DFT results

When cubic TiN (titanium nitride) [Fm-3m] (under equibiaxial tensile strain in the (100) plane, relaxed along the normal) is calculated with DFT (r2SCAN) (remark: past the first instability in r2SCAN), the ΔV/V_0 at 6% biaxial strain is 9.7 %, the ΔV/V_0 at 8% biaxial strain is 13.0 %, the ΔV/V_0 at 10% biaxial strain is 16.5 %, the ΔV/V_0 at 12% biaxial strain is 20.1 %, the ΔV/V_0 at 14% biaxial strain is 23.7 % and the ΔV/V_0 at 16% biaxial strain is 27.4 %.
We ran DFT (r2SCAN) on cubic Al [Fm-3m] ((111)[11-2] shear at a constant hydrostatic pressure of 4 GPa, other stress components relaxed, stress and strain relative to the hydrostatic state) and found that its relative volume change at 1.4% shear strain is 0.0 %, its relative volume change at 3.5% shear strain is 0.1 %, its relative volume change at 7% shear strain is 0.3 %, its relative volume change at 10.5% shear strain is 0.6 % and its relative volume change at 14% shear strain is 1.0 %.